First-principles data

* ordered Mg0.25Cd0.25Zn0.5Te (Amm2): DFT-PBEsol formation energy per atom -0.44 eV per atom
* ordered Al0.5Ga0.5Te0.25Se0.5S0.25 (Pm): HSE06+D3(BJ) formation energy per atom -0.70 eV per atom